Simulation summary

Task: estimate the PBEsol+DMFT result for Hf4MoWSi4 (P4/m).
Answer: maximum dynamically screened moment of a d shell in the paramagnetic state 0.061 Bohr magnetons, largest instantaneous d-electron local moment 1.726 Bohr magnetons and quasi-particle mass in units of the bare band mass 1.029